First-principles data

Within LDA (VWN), Co6PdNi (Pmm2) is found to have a density of states N(E) averaged over approximately EF ± 0.2 eV of 1.018 states/eV per atom, an electron spin polarization in an energy window around EF of -68.84 % and a highest spin moment of any atom of 1.710 Bohr magnetons.
NaMg5 (P6/mmm) (on the lattice of SrMg5) was studied in DFT-r2SCAN, where its density of states N(E) averaged over approximately EF ± 0.2 eV equals 0.411 states/eV per atom, its modulus of rigidity (Hill average) equals 19.39 GPa, its aggregate Young's modulus Y (VRH) equals 45.71 GPa, its elastic stiffness constant C11 equals 41.92 GPa, its elastic stiffness constant C12 equals 9.69 GPa and its elastic stiffness constant C13 equals 11.84 GPa.
A-type plutonium sesquioxide (+1.2% uniaxial strain along [11-20]) was studied in DFT-PBEsol (remark: doubtful), where its density of states N(E) averaged over approximately EF ± 0.2 eV equals 1.917 states/eV per atom and its electron spin polarization in an energy window around EF equals 100 %.
Within rMS-RPBEl, Ti6CoS2 (P-62m) is found to have a density of states N(E) averaged over approximately EF ± 0.2 eV of 0.620 states/eV per atom.
CdSc2Zr (P4/mmm) was studied in DFT-PBEsol, where its density of states N(E) averaged over approximately EF ± 0.2 eV equals 1.058 states/eV per atom.
Within DFT-PBEsol, TaIr2Al5 (I4/mmm) is found to have a density of states N(E) averaged over approximately EF ± 0.2 eV of 0.154 states/eV per atom, a modulus of rigidity (Hill average) of 104.5 GPa, an aggregate Young's modulus Y (VRH) of 260.5 GPa, an elastic stiffness constant C11 of 309.9 GPa, an elastic stiffness constant C12 of 113.3 GPa and an elastic stiffness constant C13 of 109.8 GPa.
Ru5Ir (Cmmm) was studied in vdW-DF, where its density of states N(E) averaged over approximately EF ± 0.2 eV equals 0.997 states/eV per atom.
CrRh2Te4 (C2/m) (-2% biaxial strain in the (100) plane) was studied in BEEF-vdW, where its density of states N(E) averaged over approximately EF ± 0.2 eV equals 0.646 states/eV per atom, its electron spin polarization in an energy window around EF equals -6.90 % and its highest spin moment of any atom equals 2.735 Bohr magnetons.